DFT results

| formula | system | functional | remark | core-level Ir 4f7/2 binding energy (from the Fermi level, calibrated to one measured line) [eV] | core-level Ir 4f7/2 binding-energy shift (relative to the substrate's own line) [eV] |
|---|---|---|---|---|---|
| (2×2) phase of fcc-site O on Ir(111) at 1/4 ML coverage | surface Ir atom (bonded to 9 Ir, and to C of the adsorbate; 1.1 Å below the adsorbate-free surface's top heavy atom) beside reacted GaEt3 (split into C2H5Ga (on Ir and O), C2H5 (on O) and C2H5 (on Ir)), coverage = 0.98/nm2 | PBEsol ΔSCF on r2SCAN+rVV10 geometries | its lab check passed, but had no case like this; other products may be lower | 60.34 | -0.47 |